DFT results

At the GGA-PBEsol level, Hg_Al (site 1 of 4) in InAl2N3 (space group P3m1, no. 156) (1 of 12 replaced) shows a lattice constant a of 3.268 Å, a lattice constant c of 16.08 Å, a mean distance from the doped site to its 4 nearest neighbours of 2.269 Å and a change in volume per atom of 2.756 %.
At the PW91 level, S_Te in antifluorite dirubidium telluride (1 of 8 replaced) (remark: doubtful: it includes the strain energy of another functional's geometry) shows a substitution energy of 0.05 eV.
At the GGA-PBE level, ordered Ga0.2Al0.8As (space group Cm, no. 8) (remark: doubtful: it includes the strain energy of another functional's geometry) shows a formation energy of -0.45 eV per atom.
At the r2SCAN+D3(BJ) level, a neutral S vacancy in 1T-TiS2 (space group P-3m1) (27-atom cell, Ti-rich) shows a formation energy of 0.06 eV.
At the PET-OMAD-S+D3(BJ) (machine-learned potential) level, MgZnBr4 (space group C2/m) shows a volume of 24.1 Å³ per atom.
At the GGA-PBEsol level, the (0001) surface of HfNi3 (space group P63/mmc, no. 194) (8.6 Å thin film) (remark: doubtful: it includes the strain energy of another functional's geometry) shows a surface energy of 2.34 J/m².
According to r2SCAN+D3(BJ), ordered W0.75Mo0.25STe0.75Se0.25 (space group Pm, no. 6) has a formation energy of -0.61 eV per atom.
According to GGA-PBEsol, a thin film exposing the (110) face of manganese monotelluride (around 10 Å in thickness) (remark: not the ground state) has a lattice constant a of 3.944 Å, a lattice constant b of 5.578 Å, a mean distance to the nearest neighbour of 2.719 Å and a height between the outermost atoms of 7.969 Å.
According to optB88-vdW, YHg (space group Pm-3m, no. 221) has a density of states within about 0.2 eV of the Fermi level of 1.218 states/eV per atom and a mean Fermi velocity of 3.049 10⁵ m/s.
According to revTPSS, ordered AlP0.5As0.25Sb0.25 (space group Pm, no. 6) has a formation energy of -0.37 eV per atom.
At the r2SCAN meta-GGA level, the (110) surface of β1-NiZn (space group P4/mmm, no. 123) (5.7 Å thin film) shows a surface energy of 1.84 J/m².
According to HSE06 hybrid DFT, Pb3SSeTe (space group P3m1, no. 156) has a theoretical smallest direct gap of 1.033 eV.
At the revPBE level, Fe4Ni3PdB8 (space group Cm, no. 8) (remark: doubtful) shows a density of states within about 0.4 eV of the Fermi level of 0.469 states/eV per atom.
According to PBE+D3, the (001) surface of silver diphosphide (space group P21/c, no. 14) (14.5 Å thin film) has a theoretical smallest direct gap of 0.415 eV.
At the vdW-DF-C09 level, the (110) surface of α-MoSi2 (space group I4/mmm) (9.0 Å film) shows a density of states at the Fermi level of 0.396 states/eV per atom.
At the GGA-PBEsol level, the (010) surface of elemental gallium-I (19.1 Å thin film) shows a mean distance to the nearest neighbour of 2.565 Å, a distance between the film's outermost nuclei of 17.46 Å and a shortest distance between two atoms of 2.520 Å.